α-cristobalite SiO2(101) with 4.9 single silanols per nm², O atom (in CH4GaO; bonded to H and Ga; accepting an H bond from O) of the adsorbed product of the step O-GaMe2* + H2O → O-GaMe(OH)* + CH4 (earlier: GaMe3 binds at O-H and loses Me as CH4), coverage 0.61 per nm²; r2SCAN on r2SCAN+rVV10 geometries (remark: the product may have lower forms); net Bader charge of the oxygen atom in the ground state -1.27 e; q_Bader(O) with the core hole (hole charge included) -0.75 e; change in adsorbate Bader electron population from the ground state to the core-hole state (overestimates electron transfer) 0.16